amorphous In-Ga-O with In:Ga = 1:5, O atom (bonded to 3 Ga; 3.23 Å from the defect) at an O vacancy (charge 0; the missing O was bonded to 3 Ga; nearest metals Ga at 1.4 Å, Ga at 1.6 Å, Ga at 2.8 Å, Ga at 3.2 Å and Ga at 3.4 Å); DFT (r2SCAN) (remark: not checked against measurements; a learned potential made the glass; with the core hole its sign may differ); initial-state O 1s binding-energy shift (relative to its element's mean in the defect-free film): -0.11 eV; initial-state O 1s binding-energy shift (relative to the same atom without the defect): 0.05 eV
pristine Ir(111), ordered monolayer of the alcohol C12H26O (R-OH → RO* + ½ H2, R = dodecyl), 2-molecule cell, 4.49 molecules/nm²; BEEF-vdW on rev-vdW-DF2 geometries (remark: not checked against measurements; a thicker slab probably binds a little more strongly); reaction energy per molecule (from the uncoated surface and the gas, negative if favourable): -0.48 eV
bare Rh(111) surface, band of the rock of CH3 bonded to C (mixed with the twist of CH2 bonded to C and Zn; twist of CH2 bonded to C and Rh; the highest in wavenumber of 4 such; 2 modes per cell) at the reacting site after the step ZnEt2 → ZnEt* + Et*, slab model with a cell area of 1.0 nm²; r2SCAN+rVV10 (remark: such values missed their lab check in r2SCAN+rVV10; the product may have lower forms); harmonic wavenumber of the band's lowest mode: 1212 cm-1; harmonic wavenumber of the band's highest mode: 1235 cm-1
amorphous In-Zn oxide (In:Zn = 2:1), O atom (bonded to 3 In; to 4 In without the defect; 2.00 Å from the defect) at an O vacancy (charge +2; the missing O was bonded to 3 In; nearest metals In at 2.0 Å, In at 2.0 Å, In at 2.2 Å, In at 3.4 Å and In at 3.4 Å); HSE06 on r2SCAN geometries (remark: such values missed their lab check; a learned potential made the glass); quadrupole coupling C_Q of ¹⁷O: 4.96 MHz
AlN(10-10) with NH2 and H coadsorbed on all surface Al and N sites, respectively (one per site), reaction N-AlMeCl* + NH2 → N-AlMe(NH2)* + Cl (ligand's substitution by a radical; following N-H* + AlMe2Cl → N-AlMeCl* + CH4; the grafted Al is bonded to one N and one NH2 of the surface), computational cell spanning 0.93 nm^2; HSE06-D3(BJ)//r2SCAN+rVV10; lowest unoccupied level of the slab (after the step, with any gaseous product gone, relative to vacuum): -1.09 eV
α-GaN, boron-for-gallium substitution neighboring an iron-for-gallium substitution, charge 0, spin 5/2, about C1 symmetry, nucleus: Ga with 4 N at 1.94 to 1.95 Å, 3.22 Å from the atom with the most spin; r2SCAN on HSE06 geometries (remark: the sign means little, as η is near 1); quadrupole coupling eQVzz/h of ⁶⁹Ga: -1.81 MHz
β-Ga2O3, iron-for-gallium substitution neighboring lithium in an interstitial position, charge +1, spin 5/2, on the Ga site with 6 O at a mean 2.00 Å, about C1 symmetry, nucleus: O with 3 Ga at 1.87 to 2.08 Å and 1 Fe at 2.11 Å, 2.11 Å from the atom with the most spin; DD-PBE0 on HSE06 geometries; isotropic ¹⁷O hyperfine coupling a: -9.86 MHz; axial ¹⁷O hyperfine coupling b (A∥ = a + 2b): -2.80 MHz; quadrupole coupling eQVzz/h of ¹⁷O: -2.53 MHz; net spin on the atom (in its Voronoi cell): 0.077 electrons
amorphous In-Ga-O with In:Ga = 2:1, In atom (neighbours O at 2.01, 2.09, 2.10, 2.17 and 2.63 Å; nearest metal Ga at 3.07 Å), defect-free, melt-quenched sample 8; DFT (r2SCAN) (remark: not checked against measurements; a learned potential made the glass); initial-state In 1s binding-energy shift (relative to its element's mean in the defect-free film): 0.58 eV